Relaxed structures from a DFT study of Cr on Ga's site at the threading edge (a-type) dislocation in GaN (P63mc)

They can include metastable forms and reference structures, such as a clean host or a free molecule. Learned potentials proposed many of the starting structures, and made any amorphous part.

The defect in the dipole's cell (CrGa339N340, net moment 3 μB), relaxed in r2SCAN:
680
Lattice="27.1075 0 -0.0001 1.6682 27.6389 -0.0003 0 0 10.3674" pbc="T T T"
Ga 19.483 0.194 0.001
Ga 22.84 0.232 0
Ga 16.124 0.286 0.001
Ga 26.237 0.379 0
Ga 12.726 0.488 0.001
Ga 2.537 0.557 0
Ga 5.942 0.697 0
Ga 9.318 0.671 0
Ga 7.635 3.457 -0.001
Ga 7.608 17.395 0.005
Ga 10.694 17.366 0.002
Ga 23.86 19.729 -0.001
Ga 18.449 19.75 0.001
Ga 26.872 19.94 0
Ga 15.434 19.964 0.001
Ga 2.876 20.085 0
Ga 12.327 20.109 0.001
Ga 6.035 20.161 0.002
Ga 21.13 22.327 0.042
Ga 24.718 22.529 0.003
Ga 17.569 22.564 0.003
Ga 7.614 22.935 0.001
Ga 10.912 22.916 0.002
Ga 19.439 25.134 0.006
Ga 22.847 25.109 0.005
Ga 16.016 25.346 0.002
Ga 26.279 25.28 0.002
Ga 2.575 25.456 0
Ga 12.636 25.549 0.001
Ga 5.94 25.599 0
Ga 21.16 19.182 0.124
N 18.025 8.427 1.946
N 21.158 8.381 1.946
N 24.296 8.431 1.945
N 14.93 8.562 1.946
N 27.402 8.573 1.944
N 3.316 8.797 1.935
N 11.913 8.775 1.938
N 6.133 9.192 1.886
N 9.094 9.171 1.89
N 19.625 11.175 1.937
N 22.692 11.174 1.937
N 16.585 11.307 1.939
N 25.738 11.305 1.938
N 1.624 11.536 1.937
N 13.596 11.529 1.938
N 4.559 11.826 1.922
N 10.665 11.813 1.923
N 7.616 11.937 1.918
N 21.157 13.919 1.925
N 18.142 14.032 1.93
N 24.176 14.022 1.929
N 15.173 14.288 1.938
N 27.147 14.282 1.937
N 3.019 14.523 1.934
N 12.199 14.521 1.935
N 6.069 14.654 1.933
N 9.156 14.652 1.933
N 19.672 16.714 1.913
N 22.643 16.698 1.911
N 16.749 17.039 1.936
N 25.566 17.021 1.934
N 1.454 17.245 1.939
N 13.756 17.256 1.939
N 4.513 17.383 1.94
N 7.61 17.422 1.944
N 10.706 17.386 1.942
N 21.163 19.479 1.917
N 18.416 19.778 1.931
N 23.896 19.755 1.928
N 26.891 19.95 1.939
N 15.418 19.977 1.941
N 2.883 20.086 1.944
N 12.329 20.11 1.945
N 6.032 20.164 1.947
N 9.187 20.178 1.909
N 19.484 0.171 1.967
N 22.838 0.203 1.966
N 16.127 0.258 1.968
N 26.235 0.344 1.963
N 2.536 0.52 1.965
N 12.728 0.453 1.968
N 9.319 0.647 1.971
N 5.942 0.672 1.97
N 17.842 2.918 1.962
N 21.155 2.89 1.961
N 24.484 2.948 1.961
N 14.502 3.035 1.964
N 0.749 3.085 1.962
N 11.099 3.234 1.969
N 4.168 3.272 1.967
N 7.636 3.445 1.982
N 19.529 5.625 1.956
N 22.788 5.632 1.955
N 16.266 5.698 1.958
N 26.068 5.717 1.957
N 12.964 5.848 1.963
N 2.286 5.876 1.961
N 5.703 6.149 1.972
N 9.56 6.119 1.974
N 21.134 22.316 2.001
N 17.565 22.54 1.968
N 24.724 22.503 1.966
N 14.19 22.749 1.958
N 28.119 22.697 1.957
N 4.331 22.832 1.955
N 7.613 22.9 1.957
N 10.897 22.875 1.959
N 19.442 25.11 1.976
N 22.846 25.084 1.976
N 26.278 25.247 1.966
N 16.017 25.315 1.967
N 2.574 25.425 1.961
N 12.631 25.514 1.965
N 5.942 25.567 1.963
N 9.283 25.601 1.962
Ga 19.492 2.022 2.592
Ga 16.151 2.108 2.592
Ga 22.828 2.051 2.591
Ga 26.198 2.182 2.592
Ga 12.764 2.298 2.595
Ga 2.494 2.359 2.595
Ga 5.927 2.532 2.598
Ga 9.337 2.507 2.598
Ga 21.159 4.732 2.59
Ga 17.881 4.761 2.591
Ga 24.446 4.788 2.59
Ga 0.661 4.919 2.59
Ga 14.581 4.876 2.591
Ga 4.055 5.11 2.595
Ga 11.206 5.075 2.596
Ga 7.645 5.311 2.635
Ga 16.431 7.536 2.592
Ga 19.577 7.465 2.591
Ga 22.742 7.471 2.591
Ga 25.898 7.553 2.591
Ga 1.899 7.698 2.592
Ga 13.332 7.675 2.593
Ga 4.909 7.909 2.591
Ga 10.319 7.887 2.594
Ga 21.158 10.213 2.59
Ga 18.067 10.261 2.591
Ga 24.253 10.265 2.59
Ga 15.02 10.403 2.591
Ga 27.307 10.412 2.59
Ga 3.194 10.636 2.586
Ga 12.03 10.62 2.587
Ga 6.111 10.98 2.586
Ga 9.113 10.966 2.587
Ga 19.621 12.996 2.587
Ga 22.693 12.994 2.587
Ga 16.587 13.139 2.588
Ga 25.733 13.136 2.587
Ga 1.605 13.379 2.586
Ga 13.612 13.375 2.587
Ga 4.576 13.637 2.589
Ga 10.644 13.628 2.589
Ga 7.613 13.736 2.589
Ga 21.153 15.722 2.58
Ga 24.19 15.838 2.582
Ga 18.124 15.851 2.583
Ga 15.183 16.134 2.586
Ga 27.135 16.125 2.586
Ga 3.021 16.351 2.589
Ga 12.195 16.35 2.589
Ga 6.071 16.472 2.592
Ga 9.149 16.471 2.591
Ga 19.707 18.522 2.567
Ga 22.606 18.501 2.565
Ga 16.848 18.885 2.588
Ga 25.462 18.863 2.586
Ga 1.373 19.079 2.589
Ga 13.834 19.093 2.589
Ga 4.477 19.212 2.589
Ga 10.736 19.221 2.575
Ga 7.618 19.256 2.577
Ga 19.215 21.494 2.578
Ga 23.068 21.461 2.577
Ga 26.494 21.75 2.58
Ga 15.803 21.783 2.581
Ga 2.711 21.91 2.585
Ga 12.504 21.937 2.585
Ga 5.988 21.996 2.586
Ga 9.246 22.009 2.574
Ga 21.139 24.183 2.591
Ga 24.605 24.333 2.589
Ga 17.679 24.374 2.589
Ga 28.024 24.524 2.589
Ga 14.277 24.583 2.589
Ga 4.289 24.666 2.589
Ga 7.618 24.737 2.59
Ga 10.936 24.711 2.591
Ga 22.832 26.946 2.591
Ga 19.46 26.973 2.592
Ga 26.234 27.086 2.591
Ga 16.057 27.16 2.592
Ga 2.536 27.26 2.592
Ga 5.932 27.411 2.592
Ga 9.292 27.449 2.592
Ga 12.656 27.36 2.593
Ga 7.607 8.454 2.717
N 21.159 4.747 4.548
N 17.883 4.775 4.549
N 24.444 4.806 4.547
N 0.655 4.942 4.549
N 16.438 7.532 4.537
N 19.579 7.465 4.538
N 22.74 7.473 4.538
N 25.89 7.551 4.536
N 1.879 7.688 4.53
N 13.35 7.662 4.533
N 4.873 7.883 4.52
N 10.353 7.86 4.523
N 7.605 8.158 4.51
N 18.062 10.249 4.532
N 21.158 10.205 4.532
N 24.257 10.254 4.531
N 15.012 10.383 4.532
N 27.315 10.394 4.53
N 3.202 10.617 4.526
N 12.02 10.598 4.529
N 6.126 10.939 4.503
N 9.097 10.922 4.506
N 19.613 12.98 4.524
N 22.699 12.979 4.523
N 16.57 13.116 4.527
N 25.75 13.114 4.525
N 1.621 13.357 4.529
N 13.596 13.351 4.53
N 4.592 13.615 4.521
N 10.628 13.604 4.522
N 7.612 13.717 4.518
N 21.153 15.697 4.509
N 18.103 15.822 4.515
N 24.21 15.81 4.513
N 15.173 16.11 4.53
N 27.145 16.103 4.529
N 3.032 16.333 4.53
N 12.185 16.332 4.531
N 6.076 16.462 4.53
N 9.146 16.46 4.53
N 22.636 18.445 4.478
N 19.675 18.464 4.481
N 25.454 18.841 4.527
N 16.856 18.862 4.529
N 1.369 19.066 4.536
N 13.839 19.077 4.537
N 4.477 19.207 4.539
N 10.74 19.215 4.532
N 7.617 19.258 4.533
N 2.706 21.922 4.549
N 12.509 21.943 4.548
N 5.987 22.006 4.547
N 9.246 22.015 4.541
N 19.492 2.043 4.556
N 16.149 2.132 4.557
N 22.83 2.076 4.554
N 26.199 2.214 4.553
N 12.761 2.328 4.56
N 2.495 2.393 4.558
N 9.334 2.531 4.568
N 5.928 2.556 4.568
N 14.586 4.894 4.551
N 4.05 5.136 4.558
N 11.209 5.1 4.56
N 7.641 5.323 4.593
N 19.213 21.518 4.565
N 23.07 21.49 4.564
N 15.81 21.791 4.554
N 26.487 21.762 4.552
N 21.139 24.194 4.573
N 17.677 24.405 4.56
N 24.605 24.367 4.559
N 14.276 24.607 4.555
N 28.023 24.554 4.553
N 4.29 24.691 4.553
N 10.935 24.728 4.553
N 7.62 24.754 4.552
N 19.458 26.995 4.562
N 22.832 26.969 4.562
N 26.237 27.12 4.556
N 16.052 27.191 4.559
N 2.538 27.294 4.555
N 5.936 27.438 4.558
N 12.651 27.386 4.56
N 9.292 27.472 4.559
Ga 19.483 0.194 5.184
Ga 22.84 0.232 5.184
Ga 16.123 0.286 5.184
Ga 26.237 0.379 5.184
Ga 12.722 0.483 5.184
Ga 2.539 0.554 5.184
Ga 5.942 0.695 5.184
Ga 9.317 0.669 5.184
Ga 17.842 2.938 5.182
Ga 21.156 2.91 5.182
Ga 24.485 2.973 5.181
Ga 0.749 3.115 5.181
Ga 14.501 3.06 5.181
Ga 4.169 3.307 5.181
Ga 11.097 3.266 5.181
Ga 7.635 3.456 5.183
Ga 19.531 5.634 5.179
Ga 22.787 5.643 5.179
Ga 16.271 5.706 5.178
Ga 26.064 5.728 5.176
Ga 2.279 5.889 5.172
Ga 12.97 5.857 5.173
Ga 9.558 6.143 5.17
Ga 5.705 6.178 5.169
Ga 18.026 8.419 5.181
Ga 21.159 8.377 5.181
Ga 24.296 8.425 5.18
Ga 14.933 8.547 5.182
Ga 27.398 8.56 5.18
Ga 3.308 8.776 5.178
Ga 11.92 8.753 5.18
Ga 6.162 9.137 5.157
Ga 9.061 9.114 5.16
Ga 19.62 11.161 5.181
Ga 22.696 11.16 5.181
Ga 16.574 11.287 5.181
Ga 25.748 11.287 5.18
Ga 1.634 11.514 5.178
Ga 13.585 11.505 5.179
Ga 4.578 11.8 5.174
Ga 10.645 11.785 5.175
Ga 7.615 11.914 5.173
Ga 21.156 13.898 5.18
Ga 18.126 14.007 5.18
Ga 24.191 13.998 5.18
Ga 15.157 14.264 5.178
Ga 27.163 14.259 5.177
Ga 3.035 14.502 5.18
Ga 12.182 14.499 5.18
Ga 6.076 14.641 5.179
Ga 9.148 14.639 5.18
Ga 19.656 16.67 5.178
Ga 22.657 16.656 5.177
Ga 16.74 17.017 5.179
Ga 25.575 17.001 5.178
Ga 1.462 17.227 5.182
Ga 13.749 17.236 5.183
Ga 4.517 17.373 5.184
Ga 7.612 17.423 5.178
Ga 10.701 17.378 5.179
Ga 23.86 19.729 5.183
Ga 18.451 19.75 5.185
Ga 26.871 19.94 5.183
Ga 15.438 19.964 5.184
Ga 2.875 20.085 5.183
Ga 12.337 20.104 5.18
Ga 6.032 20.167 5.181
Ga 9.193 20.178 5.187
Ga 21.13 22.327 5.226
Ga 24.718 22.529 5.186
Ga 17.569 22.564 5.187
Ga 28.113 22.72 5.182
Ga 14.195 22.766 5.182
Ga 4.329 22.851 5.182
Ga 7.615 22.911 5.177
Ga 10.896 22.884 5.175
Ga 19.438 25.134 5.189
Ga 22.847 25.109 5.189
Ga 16.014 25.345 5.186
Ga 26.279 25.281 5.186
Ga 2.575 25.457 5.184
Ga 12.628 25.536 5.183
Ga 5.945 25.59 5.183
Ga 9.283 25.622 5.184
Ga 21.161 19.182 5.308
N 22.838 0.203 7.15
N 26.235 0.344 7.147
N 2.536 0.52 7.148
N 17.842 2.918 7.146
N 21.155 2.89 7.144
N 24.484 2.948 7.144
N 14.502 3.035 7.147
N 0.749 3.085 7.145
N 19.529 5.625 7.139
N 22.788 5.632 7.139
N 16.266 5.698 7.141
N 26.068 5.717 7.14
N 12.964 5.848 7.146
N 2.286 5.876 7.144
N 18.025 8.427 7.13
N 21.158 8.381 7.13
N 24.296 8.431 7.129
N 14.93 8.562 7.129
N 27.402 8.573 7.128
N 3.316 8.797 7.119
N 11.913 8.776 7.122
N 6.133 9.193 7.07
N 9.094 9.171 7.073
N 19.625 11.175 7.121
N 22.692 11.174 7.12
N 16.585 11.307 7.123
N 25.738 11.305 7.121
N 1.624 11.536 7.121
N 13.596 11.529 7.122
N 4.559 11.827 7.105
N 10.665 11.814 7.107
N 7.616 11.938 7.101
N 21.157 13.919 7.109
N 18.141 14.032 7.114
N 24.176 14.022 7.113
N 15.173 14.288 7.122
N 27.147 14.282 7.12
N 3.019 14.524 7.118
N 12.199 14.521 7.118
N 6.07 14.655 7.115
N 9.156 14.654 7.116
N 19.672 16.714 7.097
N 22.643 16.698 7.095
N 16.749 17.039 7.12
N 25.566 17.021 7.118
N 1.455 17.245 7.123
N 13.756 17.256 7.124
N 4.513 17.383 7.125
N 7.612 17.427 7.12
N 10.705 17.389 7.121
N 21.163 19.479 7.101
N 18.416 19.778 7.115
N 23.897 19.755 7.112
N 26.891 19.95 7.122
N 15.419 19.977 7.125
N 2.883 20.087 7.128
N 12.329 20.109 7.129
N 6.034 20.164 7.131
N 9.189 20.184 7.147
N 14.189 22.749 7.142
N 28.119 22.697 7.141
N 4.332 22.832 7.14
N 7.612 22.9 7.135
N 10.899 22.875 7.132
N 26.278 25.247 7.149
N 2.575 25.425 7.145
N 12.631 25.514 7.147
N 5.942 25.567 7.145
N 9.283 25.6 7.148
N 19.484 0.171 7.151
N 16.127 0.258 7.152
N 12.728 0.453 7.151
N 9.319 0.646 7.155
N 5.942 0.672 7.154
N 11.099 3.234 7.152
N 4.168 3.272 7.151
N 7.636 3.445 7.165
N 5.703 6.149 7.156
N 9.56 6.119 7.158
N 21.134 22.316 7.185
N 17.565 22.54 7.152
N 24.724 22.503 7.15
N 19.442 25.11 7.16
N 22.846 25.084 7.159
N 16.017 25.315 7.151
Ga 22.606 18.501 7.749
Ga 19.492 2.022 7.775
Ga 16.151 2.108 7.776
Ga 22.828 2.051 7.775
Ga 26.198 2.182 7.776
Ga 12.765 2.298 7.778
Ga 2.494 2.359 7.778
Ga 5.927 2.532 7.781
Ga 9.337 2.507 7.782
Ga 21.159 4.732 7.774
Ga 17.881 4.761 7.774
Ga 24.446 4.788 7.774
Ga 0.661 4.919 7.774
Ga 14.581 4.876 7.775
Ga 4.055 5.11 7.779
Ga 11.206 5.075 7.78
Ga 7.645 5.311 7.818
Ga 16.431 7.536 7.776
Ga 19.577 7.465 7.775
Ga 22.742 7.471 7.775
Ga 25.898 7.553 7.775
Ga 1.899 7.698 7.776
Ga 13.332 7.675 7.777
Ga 4.91 7.909 7.775
Ga 10.319 7.887 7.777
Ga 21.158 10.213 7.774
Ga 18.067 10.261 7.775
Ga 24.253 10.265 7.774
Ga 15.02 10.403 7.775
Ga 27.307 10.412 7.774
Ga 3.194 10.636 7.77
Ga 12.03 10.62 7.771
Ga 6.111 10.981 7.769
Ga 9.113 10.966 7.77
Ga 19.621 12.996 7.771
Ga 22.693 12.994 7.77
Ga 16.587 13.14 7.772
Ga 25.733 13.136 7.771
Ga 1.605 13.379 7.77
Ga 13.612 13.375 7.77
Ga 4.577 13.637 7.772
Ga 10.644 13.628 7.772
Ga 7.613 13.737 7.772
Ga 21.153 15.722 7.764
Ga 24.19 15.838 7.766
Ga 18.124 15.851 7.766
Ga 15.183 16.134 7.77
Ga 27.135 16.125 7.769
Ga 3.021 16.351 7.773
Ga 12.194 16.35 7.774
Ga 6.073 16.473 7.774
Ga 9.149 16.472 7.773
Ga 19.707 18.522 7.751
Ga 16.848 18.885 7.772
Ga 25.462 18.863 7.77
Ga 1.373 19.079 7.772
Ga 13.835 19.093 7.773
Ga 4.477 19.212 7.772
Ga 7.61 19.249 7.774
Ga 10.744 19.216 7.771
Ga 19.215 21.494 7.762
Ga 23.068 21.461 7.761
Ga 26.494 21.75 7.763
Ga 15.803 21.783 7.765
Ga 2.711 21.91 7.769
Ga 12.503 21.938 7.768
Ga 5.991 21.996 7.77
Ga 9.249 22.036 7.768
Ga 21.139 24.183 7.774
Ga 24.605 24.333 7.772
Ga 17.679 24.374 7.772
Ga 28.024 24.524 7.772
Ga 14.277 24.584 7.772
Ga 4.289 24.666 7.772
Ga 7.617 24.737 7.773
Ga 10.939 24.711 7.774
Ga 22.832 26.946 7.775
Ga 19.46 26.973 7.775
Ga 26.234 27.086 7.775
Ga 16.057 27.16 7.776
Ga 2.536 27.26 7.775
Ga 5.932 27.411 7.775
Ga 9.292 27.449 7.776
Ga 12.657 27.36 7.776
Ga 7.607 8.454 7.9
N 19.492 2.043 9.739
N 16.15 2.133 9.74
N 22.83 2.075 9.738
N 26.199 2.214 9.737
N 12.763 2.331 9.743
N 2.494 2.394 9.741
N 21.159 4.747 9.732
N 17.884 4.776 9.733
N 24.444 4.806 9.731
N 0.654 4.942 9.733
N 14.587 4.895 9.735
N 4.049 5.136 9.742
N 11.21 5.1 9.744
N 16.439 7.532 9.721
N 19.579 7.466 9.722
N 22.74 7.473 9.721
N 25.889 7.552 9.719
N 1.879 7.688 9.714
N 13.35 7.662 9.717
N 4.872 7.883 9.704
N 10.353 7.859 9.707
N 7.605 8.157 9.693
N 18.062 10.249 9.716
N 21.158 10.206 9.715
N 24.257 10.254 9.715
N 15.013 10.383 9.715
N 27.314 10.394 9.714
N 3.201 10.615 9.71
N 12.021 10.597 9.712
N 6.125 10.937 9.687
N 9.097 10.919 9.689
N 19.613 12.98 9.708
N 22.699 12.979 9.707
N 16.57 13.117 9.71
N 25.749 13.114 9.709
N 13.597 13.349 9.713
N 1.62 13.357 9.712
N 4.588 13.609 9.704
N 10.629 13.599 9.706
N 7.611 13.711 9.701
N 21.152 15.697 9.693
N 18.102 15.822 9.698
N 24.21 15.81 9.697
N 15.171 16.111 9.714
N 27.145 16.103 9.712
N 3.03 16.333 9.714
N 12.183 16.326 9.715
N 6.069 16.445 9.712
N 9.144 16.447 9.711
N 22.635 18.445 9.662
N 19.673 18.464 9.665
N 25.454 18.842 9.711
N 16.853 18.863 9.713
N 1.37 19.066 9.72
N 13.83 19.079 9.721
N 4.479 19.206 9.722
N 7.608 19.204 9.73
N 10.731 19.193 9.727
N 19.212 21.517 9.749
N 23.07 21.49 9.747
N 15.809 21.791 9.737
N 26.488 21.762 9.736
N 2.708 21.922 9.733
N 12.508 21.948 9.732
N 5.996 22.004 9.732
N 9.267 22.116 9.722
N 17.678 24.405 9.744
N 24.605 24.367 9.743
N 14.278 24.61 9.739
N 28.024 24.554 9.737
N 4.29 24.691 9.736
N 7.612 24.772 9.735
N 10.951 24.754 9.736
N 19.458 26.995 9.746
N 22.832 26.969 9.745
N 26.236 27.12 9.74
N 16.053 27.192 9.743
N 2.538 27.294 9.739
N 5.933 27.444 9.741
N 12.657 27.396 9.743
N 9.292 27.477 9.743
N 9.334 2.533 9.752
N 5.928 2.558 9.751
N 7.64 5.323 9.777
N 21.139 24.194 9.757
Ga 6.162 9.135 10.341
Ga 9.061 9.113 10.344
Cr 9.179 20.217 10.311
Ga 17.842 2.938 10.365
Ga 21.156 2.91 10.365
Ga 24.485 2.973 10.364
Ga 0.749 3.116 10.364
Ga 14.502 3.061 10.365
Ga 4.168 3.307 10.364
Ga 11.098 3.267 10.365
Ga 19.531 5.635 10.363
Ga 22.787 5.643 10.363
Ga 16.271 5.706 10.362
Ga 26.063 5.729 10.36
Ga 2.279 5.889 10.355
Ga 12.971 5.857 10.357
Ga 9.558 6.143 10.354
Ga 5.705 6.178 10.353
Ga 18.026 8.419 10.365
Ga 21.159 8.377 10.364
Ga 24.296 8.425 10.364
Ga 14.934 8.547 10.365
Ga 27.398 8.56 10.364
Ga 3.307 8.775 10.362
Ga 11.92 8.752 10.364
Ga 19.62 11.161 10.365
Ga 22.696 11.16 10.365
Ga 16.574 11.287 10.365
Ga 25.748 11.287 10.364
Ga 1.633 11.514 10.361
Ga 13.586 11.504 10.362
Ga 4.577 11.796 10.358
Ga 10.645 11.782 10.359
Ga 7.615 11.91 10.357
Ga 21.156 13.898 10.363
Ga 18.126 14.008 10.364
Ga 24.191 13.999 10.364
Ga 15.156 14.264 10.362
Ga 27.163 14.26 10.361
Ga 3.035 14.501 10.363
Ga 12.182 14.495 10.364
Ga 6.072 14.631 10.364
Ga 9.148 14.63 10.363
Ga 19.655 16.67 10.362
Ga 22.657 16.656 10.361
Ga 16.738 17.017 10.362
Ga 25.574 17.001 10.361
Ga 1.462 17.226 10.366
Ga 13.744 17.236 10.366
Ga 4.519 17.369 10.366
Ga 28.114 22.719 10.366
Ga 4.332 22.85 10.365
Ga 14.196 22.767 10.365
Ga 9.286 25.626 10.364
